DFT results

amorphous In-Zn oxide (In:Zn = 1:5), O atom (bonded to 4 Zn; 3.14 Å from the defect) at interstitial H (charge +1; as a hydroxyl; nearest metals Zn at 2.3 Å, Zn at 2.3 Å, Zn at 2.6 Å, Zn at 2.6 Å and Zn at 2.7 Å) / LAK on r2SCAN geometries (remark: such values missed their lab check; a learned potential made the glass) / ¹⁷O quadrupole coupling C_Q (eQV_zz/h) 3.02 MHz
non-crystalline In-Ga oxide of metal composition In:Ga = 2:1, O atom (bonded to 2 In and 1 Ga; 3.90 Å from the defect) at an O vacancy (charge +2; the missing O was bonded to 4 In; nearest metals In at 2.2 Å, In at 2.4 Å, In at 2.6 Å, In at 2.7 Å and In at 3.5 Å) / r²SCAN (remark: such values missed their lab check; a learned potential made the glass; the sign means little, as η is near 1) / ¹⁷O quadrupole coupling C_Q (eQV_zz/h) 4.01 MHz / asymmetry parameter of the nuclear quadrupole interaction 0.93
Te1 Zn1, P replacing Te complexed with Al replacing Zn, charge 0, C3v symmetry, atom: the defect's P, with 1 Al and 3 Zn as neighbours / r²SCAN (remark: the defect has a further local mode, which wasn't calculated; further local modes may be missing) / single-atom spring constant k_max along the stiffest direction with all other atoms clamped 11.6 eV/Å² / on-site IFC (intermediate axis, other atoms fixed) 10.0 eV/Å² / on-site IFC (softest axis, other atoms fixed) 9.99 eV/Å²
amorphous 4:1:1 indium-gallium-zinc oxide, O atom (of a hydroxyl; neighbours In at 2.11 Å (which has 6 O), In at 2.29 Å (6 O), In at 2.38 Å (6 O); H at 0.980 Å; 0.98 Å from the defect) at interstitial H (charge +1; as a hydroxyl; nearest metals In at 2.4 Å, In at 2.6 Å, In at 2.7 Å, Ga at 2.8 Å and Ga at 2.8 Å) / r2SCAN with a full core hole (remark: such values missed their lab check; a learned potential made the glass; includes a lasting rearrangement of the glass) / O K-edge XAS onset shift vs. the same atom in the defect-free structure 1.94 eV / O K-edge absorption centroid shift relative to the same atom without the defect 1.09 eV
clean m-HfO2(001), C atom (bonded to 3 H and Si, and to Hf of the surface) of intact adsorbed SiMe4, surface coverage 0.95 nm⁻² / r2SCAN ΔSCF on r2SCAN+rVV10 geometries (remark: its lab check passed, but had no case like this; the surface is metastable, as it has a lower form) / C 1s core ionization energy (relative to the vacuum level of the surface with no adsorbate, calibrated using one experimental peak) 289.59 eV
bare, unpassivated (001) surface of the C54 polymorph of TiSi2, Co atom (in C3CoO3; bonded to 3 C, and to 2 Si and Ti of the surface) of reacted Co(CO)3(NO) (split into C3CoO3 (on Si and Ti), N (on Si and Ti) and O (on Si and Ti)), surface coverage 0.64 nm⁻² / r2SCAN ΔSCF on r2SCAN+rVV10 geometries (remark: its lab check passed, but had no case like this; the thin slab distorts; the surface is metastable, as it has a lower form; its calibration, in a metal, may not carry over; other products may be lower; less sure for a transition metal in a compound) / Co 2p3/2 binding energy (referenced to the Fermi level, calibrated to one measured line) 780.01 eV
h-BN, Be replacing B complexed with a B-on-N antisite, at the measured lattice, charge 0, spin 1/2, about Cs symmetry, nucleus: B with 2 B at 1.59 Å, part of the defect and with the most spin / HSE06 / CQ(¹¹B) -6.15 MHz / nuclear quadrupole coupling asymmetry η 0.71 / local spin population from Voronoi analysis 0.548 electrons / s contribution to the site's PAW-sphere spin magnetisation 0.025 electrons / p-orbital spin population in the atom's PAW sphere 0.261 electrons
rutile TiO2 in P4_2/mnm, Ru replacing Ti, charge +2, spin 1, about C2 symmetry, nucleus: O with 3 Ti at 1.93 to 1.99 Å, 3.98 Å from the atom with the most spin, mean of 2 alike / r2SCAN on HSE06 geometries (remark: in a test radical the isotropic part was over 25% off the all-electron value) / isotropic hyperfine interaction with the oxygen-17 nucleus -0.68 MHz / axial component of the ¹⁷O hyperfine tensor, (A∥ − A_iso)/2 -0.54 MHz
ordered Ga0.875Al0.125As in F-43m, Li replacing Al, ordered compound, μi set to the pure elements / HSE06 (remark: not checked against measurements) / defect formation energy with EF halfway between the VBM and CBM 1.29 eV / defect charge state q (EF at midgap) -2 e / defect formation energy at the valence band maximum (q = -1) 2.43 eV / defect formation energy at the valence band maximum (q = -2) 2.78 eV
AlN(0001)-(2×2):H with N adatoms, neutral B atom on Al's site, 1.00 nm² slab cell / ωB97M-V//r2SCAN+rVV10 (remark: r2SCAN+rVV10 missed its lab check; includes a rearrangement of the surface; the dopant has lost some of that site's bonds) / surface segregation energy from the fifth atomic layer to an adatom-bearing site (negative if favourable) -0.12 eV / ΔE_seg from the 5th to the 3rd atomic layer (negative favours segregation) -0.24 eV
reaction Si2H6* → SiH3SiH2* + H* on Si-terminated NbSi2(10-12) precovered with 3.9 N(CH3)2 per nm², simulation cell of 1.53 nm² in the surface plane / optB88-vdW//rev-vdW-DF2 (remark: the same calculation in rev-vdW-DF2 missed its lab check on clean surfaces' barriers; the layer rearranges into a higher form than its reference, and a lower one may exist; an adsorbed state may be short-lived) / transition-state energy relative to the adsorbed reactant 0.02 eV
HfS2 (P-3m1) with N on 1.04% of the S sites (3.1×10²⁰ cm⁻³), bulk layered crystal, periodic array of neutral dopants, at the undoped r2SCAN+rVV10 lattice, no spin-orbit coupling / LAK on r2SCAN+rVV10 geometries (remark: not checked against measurements) / number of free holes contributed by each dopant atom 1
non-crystalline In-Zn oxide of metal composition In:Zn = 2:1, O atom (bonded to 3 In and 1 Zn; 3.63 Å from the defect) at an O vacancy (charge +2; the missing O was bonded to 2 In and 2 Zn; nearest metals Zn at 2.1 Å, In at 2.4 Å, Zn at 2.5 Å, In at 2.7 Å and In at 3.2 Å) / r²SCAN (remark: not checked against measurements; a learned potential made the glass; without the cell's charged background, about 0.2 eV higher per unit of positive charge; with the core hole its sign may differ) / initial-state oxygen 1s core-electron binding energy minus its mean value in the film without defects 0.11 eV / initial-state chemical shift of the O 1s XPS binding energy from the same atom's defect-free value 0.11 eV
reaction of the HF2⁻ anion with Ge(OH)3–OGe(OH)3 (model compound for GeO2) that cleaves the Ge–O linkage in water, no added explicit water, 1 mol L⁻¹ etchant, associative reaction path / ωB97M-V/SMD//B3LYP-D4 (remark: this method missed its lab check; the vibrations don't confirm a saddle; with so few waters the separated reactants lie too high, so the etchant seems too reactive) / E_elec(TS2, Ge–O breaking and H transfer) − E_elec(separated reactants) -38.3 kJ/mol
amorphous 2:1:1 indium-gallium-zinc oxide, Zn atom (with a share of the trapped electrons; neighbours O at 1.93, 1.94 and 2.04 Å; nearest metal Zn at 2.83 Å; 1.55 Å from the defect) at an O vacancy (charge 0; the missing O was bonded to 3 In and 1 Zn; nearest metals Zn at 1.5 Å, In at 2.1 Å, In at 2.1 Å, In at 2.6 Å and In at 3.5 Å) / HSE06 on r2SCAN geometries (remark: such values missed their lab check; a learned potential made the glass; it may ionize in a larger cell) / nuclear quadrupole coupling constant C_Q of ⁶⁷Zn -16.9 MHz / asymmetry parameter of the nuclear quadrupole interaction 0.69
diamond-cubic Ge in Fd-3m, In on Ge's site next to Sb on Ge's site, in its lowest form at each charge / DD-r2SCAN / V_rel (q = 0) 22.4 Å3 / slope of the defect formation energy versus biaxial strain in the (001) plane (tensile positive) for charge state 0 -135 meV/% / dE_f/dε for uniaxial stress ∥ [110] (ε > 0 in tension, q = 0, min. over orientations) -70 meV/% / dE_f/dε for uniaxial stress ∥ [110] (ε > 0 in tension, q = 0, max. over orientations) -62 meV/%
Cl_i defect in amorphous Ga-Zn oxide, cation ratio Ga:Zn = 1:2, where at net charge -1 it sits as a chloride ion forming 2.35 Å, 2.42 Å and 2.55 Å Cl–Zn bonds, electron chemical potential at the CBM, referred to (1/2)Cl2 / DD-PBE0 (remark: a learned potential made the glass; not checked against measurements; one site in one model) / formation energy in charge state -1 -2.32 eV
pristine Mo(110), band of the skeletal bend at C bonded to three C and Ru (the 2nd highest in wavenumber of 3 such; 2 modes per cell) at the reacting site after the step Ru(dmbd)(CO)3 → Ru(dmbd)(CO)2* + CO* (dmbd = 2,3-dimethylbutadiene), lateral cell size 1.1 nm² / r2SCAN+rVV10 (remark: not checked against measurements; the product may have lower forms) / IR intensity per cell with the field normal to the surface 0.4 km/mol
reaction AlH3(N(CH3)3)* → AlH3* + N(CH3)3* on Al/Co-terminated CoAl(110) precovered with 3.3 PF3 per nm², simulation cell of 0.91 nm² in the surface plane / harmonic transition-state theory on RPBE//rev-vdW-DF2 (remark: no saddle, and the path may rise further; may be too fast, as any rise to the separated fragments isn't counted) / log10 k_fwd (s⁻¹) at 200 °C 11.6 / log10 k_fwd (s⁻¹) at 300 °C 12.1 / log10 k_fwd (s⁻¹) at 400 °C 12.6 / log10 of the reactive sticking probability at 300 °C, assuming no blocking by the layer 0.0
SiH3SiHSiH3 adsorbate on the Co/Si-terminated CoSi(100) slab with a pre-existing Si adlayer of 13.7 atoms nm⁻², simulation cell of 1.17 nm² in the surface plane / rev-vdW-DF2 / shortest Si(adsorbate)–Si(surface) bond length 2.35 angstrom / r_max(Si–H), adsorbate-internal bonds 1.50 angstrom / d(Si–Si) in the adsorbate 2.35 angstrom
the gas-phase dissociative ionization e⁻ + MgCp(SiMe3) → MgCp + SiMe3⁺ + 2 e⁻ / B2GP-PLYP-D3(BJ)//ωB97X-D3(BJ) (remark: not checked against measurements) / thermochemical threshold at 0 K 8.61 eV
Si_Al near the a-Al2O3/a-SiO2 interface, interface 2, depth 4.9 Å into a-Al2O3, 5 oxygen neighbors / HISS (remark: one site in one model; the glass itself may hold the carrier; includes a wider rearrangement of the stack; involves a charge at which the stack's own anions bond to each other; the same calculation in HSE06 missed its lab check) / Et − Ev (+3/+1), a-Al2O3 0.79 eV
O1 Zn1, Ir replacing Zn, spin magnetic moments of 0 and 1 μB in charge states +3 and +2, respectively / DD-r2SCAN (remark: such values missed their lab check) / classical (Franck-Condon) emission energy for radiative electron capture at charge +3 1.08 eV / vertical photoionization energy for hole emission from charge state +3 2.27 eV
hydroxylated α-Al2O3(0001) termination with 15.3 μ-OH/nm², Ru atom (in C5H5Ru; bonded to 5 C, and to 3 O of the surface) of the adsorbed product of the step O-H* + RuCp2 → O-Ru(C5H5)* + CpH, surface coverage 0.73 nm⁻² / r2SCAN ΔSCF on r2SCAN+rVV10 geometries (remark: not checked against measurements; the product may have lower forms; less sure for a transition metal in a compound) / core-level Ru 3d5/2 binding-energy shift (relative to Ru bonded to 10 C in gaseous RuCp2) -0.91 eV / initial-state part of the Ru 3d5/2 shift (relative to Ru bonded to 10 C in gaseous RuCp2) -0.31 eV / final-state (screening) part of the Ru 3d5/2 shift (relative to Ru bonded to 10 C in gaseous RuCp2) -0.60 eV
Ga on As's site near the interface of HfO2 on GaAs(110), 3.1 Å into the GaAs from interface 1, the upper (110) face of GaAs against HfO2, at a site bonded to 4 Ga / HSE06 (remark: one site in one model) / integrated spin density in charge state +2 0.00 Bohr magnetons / distance from the Ga atom to its nearest bonded neighbour, Ga, charge state +2 2.408 angstrom / net atomic charge on the Ga atom from IAO population analysis, charge state +2 -0.07 e
baddeleyite (ZrO2), Pb replacing Zr, spin magnetic moments of 0 and 1 μB in charge states 0 and -1, respectively / HSE06 (remark: one charge is never the lowest (negative U); such barriers missed their lab check, and real ones can be far lower) / ΔEb for electron capture, q = 0 (classical, from potential energy curves along the configuration coordinate) 0.22 eV / Marcus electron-capture barrier, q = 0 0.19 eV
BAs (F-43m) with Si on 1.56% of the B sites (5.7×10²⁰ cm⁻³), periodic array of neutral dopants, at the undoped r2SCAN lattice, no spin-orbit coupling / r²SCAN (remark: not checked against measurements) / height of the Fermi level above the conduction band bottom 0.192 eV
Ga1 P1 in F-43m, substitutional O on the P site at the P core of a Lomer dislocation, Burgers vector 1/2⟨110⟩, line along ⟨110⟩, glide plane (001), core structure: 5/7 ring, one defect per 15.4 Å of line / r²SCAN (remark: this method missed its lab check in Si; includes the potential of a charged line, which depends on the cell; the crystal between the cell's cores is strongly sheared) / defect–dislocation binding energy at EF = EV + 0.34 eV, positive for attraction 1.44 eV / defect–dislocation binding energy at EF = EV + 1.14 eV, positive for attraction 2.12 eV
zircon-type HfSiO4, Si-on-Hf antisite complexed with a Si-on-Hf antisite, charge +3, spin 3/2, about C1 symmetry, nucleus: Hf with 8 O at 2.04 to 2.33 Å, 4.05 Å from the atom with the most spin / PBEsol on HSE06 geometries (remark: the isotropic part lacks core polarization) / ¹⁷⁷Hf isotropic hyperfine parameter a_iso -7.75 MHz / ¹⁷⁷Hf anisotropic hyperfine parameter b (A∥ = a + 2b) -0.04 MHz
SiH3/Mo3Si(110) (Si termination, N(CH3)2 precoverage 3.7 nm⁻²), simulation cell of 1.35 nm² in the surface plane / RPBE//rev-vdW-DF2 (remark: the same calculation in rev-vdW-DF2 missed its lab check on clean surfaces; the layer rearranges into a higher form than its reference, and a lower one may exist; the search may have missed a lower arrangement of the layer) / energy of formation from SiH4(g) and H2(g) 0.22 eV / adsorption energy relative to that on the clean surface (positive = destabilized) 0.90 eV
sublimation Cu4(C6H6F9O3P)4(O2CCF3)4(s) → Cu4(C6H6F9O3P)4(O2CCF3)4(g) (C6H6F9O3P has SMILES FC(F)(F)COP(OCC(F)(F)F)OCC(F)(F)F), molecular crystal, sp. gr. C2/c, Z_prim = 2, one ordered configuration of the disordered crystal / rev-vdW-DF2 (remark: this method missed its lab check on differences between like compounds; this functional's sublimation energies depend on the pseudopotentials) / electronic energy change on sublimation (no vibrational terms) 214.5 kJ/mol / approximate solid-to-gas enthalpy change at 298 K (static energy change − 2RT) 209.6 kJ/mol / negative of the intermolecular contribution to the lattice energy (−U_inter) 250.9 kJ/mol / energy change upon gas-phase geometry optimization of a molecule extracted from the crystal -36.4 kJ/mol
bare Cu(100) surface, surface Cu atom (bonded to 8 Cu, and to F of the adsorbate; 0.1 Å above the adsorbate-free surface's top heavy atom; one of 6 alike) beside reacted SF6 (split into F3S (with no bond to the surface) and 3 × F (on Cu)), surface coverage 0.99 nm⁻² / r2SCAN+rVV10 (remark: other products may be lower) / Cu-Cu bond length (min) 2.49 angstrom / maximum bond distance r_max(Cu–Cu) 2.62 angstrom / bond length between surface Cu and adsorbate F 2.01 angstrom